Computed values

According to r2SCAN+U+rVV10, CrBr2·2H2O [C2/m] has an electrons per atom (filled shells, Cr 3d) of 4.4, a band centre from the valence band top (filled shells, Cr 3d) of -2.11 eV, an electrons per atom (filled shells, O 2p) of 5.0, a band centre from the valence band top (filled shells, O 2p) of -7.14 eV, an electrons per atom (filled shells, H 1s) of 0.4 and a band centre from the valence band top (filled shells, H 1s) of -9.70 eV.
According to r2SCAN+rVV10, BiSbS3 [Pnma] has an electrons per atom (filled shells, Bi 6s) of 1.9, a band centre from the valence band top (filled shells, Bi 6s) of -9.96 eV, an electrons per atom (filled shells, Bi 6p) of 2.2, an electrons per atom (filled shells, Sb 5s) of 1.9, a band centre from the valence band top (filled shells, Sb 5s) of -7.85 eV and an electrons per atom (filled shells, Sb 5p) of 2.4.
At the DFT (r2SCAN) level, NaCaScF6 [P4_2nm] shows an electrons per atom (filled shells, Sc 3d) of 1.0, a band centre from the valence band top (filled shells, Sc 3d) of -1.81 eV, an electrons per atom (filled shells, F 2p) of 5.7 and a band centre from the valence band top (filled shells, F 2p) of -1.10 eV.
According to DFT (r2SCAN), YBiO4 [I4_1/a] has an electrons per atom (filled shells, O 2p) of 4.9 and a band centre from the valence band top (filled shells, O 2p) of -1.72 eV.